Simulation summary

| crystal | system | method | shortest B-Ni distance [Å] | shortest B-Si distance [Å] | Bader charge of the B solute [e] | expansion normal to the boundary, relative to the clean one [Å] |
|---|---|---|---|---|---|---|
| twinned bicrystal of MnP-type NiSi with boron in the interstices of its (011) twin boundary | solute coverage of 1.51 nm⁻² | r2SCAN | 1.92 | 1.99 | -1.06 | 0.17 |